Computed values

| compound | symmetry | method | min. optical phonon freq. at Γ (imag. as negative) [1/cm] |
|---|---|---|---|
| LuBS3 | #12 | PET-OMAD-S (machine-learned potential) | 74.57 |